Formula  Space group  System  Method  Remark  Result
β-TlB3O5  -  -  r2SCAN meta-GGA  -  theoretical least direct gap 4.84 eV
Tl31Bi(P2O7)8  Cm  -  HSE06 hybrid DFT  -  theoretical band gap with spin-orbit coupling 1.72 eV
NiPd2Hg2Al2  Cmmm  -  r2SCAN meta-GGA  -  theoretical band gap 0.0 eV
LiAl5Sb4Te2  C2  -  HSE06 hybrid DFT  -  theoretical least direct gap 1.87 eV; theoretical band gap with spin-orbit coupling 1.62 eV
thallium zinc chloride (Tl2ZnCl4)  Pnma  -  HSE06 hybrid DFT  -  theoretical band gap 5.0 eV
lithium strontium boride (Li2SrB14)  P4/mbm  -  r2SCAN meta-GGA  -  energy of formation -0.3 eV/atom
Sc7Zr2N6  P-31m  -  r²SCAN+rVV10  -  energy of formation -1.8 eV/atom
Ru-Be compound Ru3Be  P63/mmc  -  r2SCAN meta-GGA  -  net moment 0.0 μB/atom
NaTiS4  P21/c  -  DD-RSH-CAM  -  theoretical excess of the least direct gap over the band gap by DD-RSH-CAM 0.00 eV
NaNb3O8  P21/m  -  r²SCANh  -  theoretical least direct gap 4.02 eV; theoretical band gap with spin-orbit coupling 3.65 eV; density 3.94 g/cm³; energy above competing phases 64 meV/atom
(0001)-oriented Mg4ON2 surface  R3m  -  r²SCAN+rVV10  may be polar  surface energy 1.6 J/m2
Ba11SrLu23AgO48  Pm  -  HSE06 hybrid DFT  -  theoretical band gap with spin-orbit coupling 1.58 eV
scandium zirconium carbide (ScZr3C4)  Pm-3m  -  r2SCAN meta-GGA  -  shear modulus 146 GPa; Young's modulus 358 GPa
Ag-Hg compound AgHg  P4/nmm  -  GGA-PBEsol  -  energy of formation 0.0 eV/atom
Hg5Cd12SnSe6S12  Cm  (111) surface  r²SCAN+rVV10  -  surface energy 0.4 J/m2
TiCl2F2  I41/a  -  r²SCAN, for its lowest face  -  surface energy 0.05 J/m²; ionisation energy of the face 8.41 eV
CdIn2O2Br4  P21/c  -  r²SCAN+rVV10  -  density 5.20 g/cm³; energy above competing phases 10 meV/atom; cohesive energy 3.37 eV/atom
aluminum fluoride (AlF3)  Pmmn  -  r2SCAN meta-GGA  -  Debye mean of the sound speeds 4.59 km/s; highest sound speed in any direction 8.48 km/s; lowest sound speed in any direction 3.42 km/s; acoustic impedance of a polycrystal 16.6 MRayl; least lattice thermal conductivity at 300 K by Cahill's model 1.22 W/(m K)
Fe8MoO3(PO4)(P2O7)3  P1  -  r²SCAN+U  -  shear modulus 43 GPa; Young's modulus 115 GPa
cobalt germanide (CoGe2)  Fm-3m  (110)-oriented surface, spin-restricted  r2SCAN meta-GGA  -  surface energy 1.2 J/m2
tantalum selenide (TaSe2)  P-3  -  r²SCAN+rVV10  -  net moment 0.0 μB/atom
K3BiPa2O9  Cmmm  -  r2SCAN meta-GGA  -  volume 16 Å³/atom
cesium copper hafnium sulfide (CsCuHfS3)  Cmcm  (010)-oriented surface  r2SCAN meta-GGA  -  surface energy 0.3 J/m2
Cs2CoTe3O12  R-3m  -  r²SCAN+U  -  energy of formation -1.3 eV/atom